DFT results

* Zn₂Mg₂SeTe₃ (R3m): HSE (remark: without LO-TO splitting) highest optical phonon frequency at Γ 290 cm-1
* N₃Cl (Cmc2₁), external pressure of 8 GPa: PET-OMAD-S+D3(BJ) (machine-learned potential) (remark: without LO-TO splitting) highest optical phonon frequency at Γ 2224 cm-1
* RbCsCd₂As₂ (P3̄m1): HSE Debye temperature from elastic wave velocities 194.1 K
* KNbO3 (P4mm), -4.5% uniaxial strain along [001]: optB88-vdW calculated direct gap Eg,dir 2.114 eV